First-principles data

At the vdW-DF-cx level, Pd$_9$Fe$_2$Hf [P$\bar{3}$m1, trigonal] (remark: not the ground state; doubtful: it includes the strain energy of another functional's geometry) shows an energy of mixing from FePd3 and HfPd3 in the Pm-3m structure of 10.50 meV/atom.